compound; theory; first reactant's reacting Ni–C bond length [Å]; Mayer's bond order for the reacting nickel-carbon bond in the first-listed reactant; Hirshfeld partial charge on the Ni atom of the first reactant [e]; bond distance d(H–O) (reactant 2, reacting bond) [Å]; H-O Mayer BO (reacting bond, reactant 2)
gas-phase reaction Ni(CH2CHCH2)2 + CH3OH → Ni(CH2CHCH2)(CH3O) + CH3CHCH2; ωB97X-D3(BJ); 1.97; 1.75; 0.10; 0.96; 0.98
gas-phase protolysis NiCp2 + HCOOH → Ni(HCOO)Cp + CpH; ωB97X-D3(BJ); 2.19; 1.87; 0.23; 0.97; 0.95